{"compound": "2H-MoS2", "space_group": "P63/mmc", "system": "F on S's site, 2H polytype, at the measured lattice, charge -1", "method": "DFT (r2SCAN)", "remark": "such values missed their lab check, which had only other elements", "initial-state S 2p binding-energy shift from the perfect crystal (mean over 2 atoms 3.5 Å from the defect's centre, the higher in value of 2 sorts there) [eV]": -0.18, "initial-state Mo 3d binding-energy shift from the perfect crystal (one atom 3.5 Å from the defect's centre) [eV]": -0.31, "initial-state S 2p binding-energy shift from the perfect crystal (one atom 3.8 Å from the defect's centre) [eV]": -0.18, "initial-state S 2p binding-energy shift from the perfect crystal (one atom 4.1 Å from the defect's centre) [eV]": -0.26, "initial-state S 2p binding-energy shift from the perfect crystal (mean over 2 atoms 4.8 Å from the defect's centre) [eV]": -0.48}